{"formula": "rhombohedral Mg₂HgZn₂Te₅", "sg": "R3m, #160", "case": "R3m configuration, 12% heteroatomic pairs", "xc": "SevenNet-l3i5 (machine-learned potential)", "relative energy taking the R3m atomic ordering with 0% unlike-species pairs as zero [meV/atom]": 0.094}